VSeS (space group R-3m, #166), on the lattice of TaSeS by r2SCAN+D3(BJ) → mean density of states in a window of roughly ±0.2 eV centred on E_F 0.455 states/eV per atom, degree of spin polarisation around E_F 91.23 %, maximum local spin moment 1.303 μB
AuMo4GeC2 (space group P-6m2, #187) by SevenNet-0 (machine-learned potential) → lowest zone-center optical phonon frequency (negative if imaginary) 48.16 cm^-1
CeNiAlGa3 (space group Cmcm), on the lattice of CeNiAlSi3 by DFT-LDA → theoretical VBM–CBM gap 0.00 eV
CsNbCl3 (space group P63/mmc), on the lattice of CsVCl3 by DFT-LDA (remark: doubtful: a missing or small moment may come from starting with too little spin, or none) → mean density of states in a window of roughly ±0.2 eV centred on E_F 1.492 states/eV per atom
Sc2MnCo3 (space group Cmmm) by PET-OMat-S (machine-learned potential) → formation energy -0.22 eV atom⁻¹
Cu2PbO3 (space group Pmmn, #59) by MACE-MPA-0 (machine-learned potential) (remark: doubtful: it relaxed to a cell whose proportions differ from the given one's by over 8%) → formation energy -0.83 eV atom⁻¹
Ta2Sn2S7Se (space group P3m1), +4.5% shear strain between [11-20] and [1-100] by hybrid DFT (HSE06) → mean density of states in a window of roughly ±0.4 eV centred on E_F 0.252 states/eV per atom
Rh3Ni3Ag2Al8 (space group P4/mmm) by PET-OMat-S (machine-learned potential) → incompressibility 148 GPa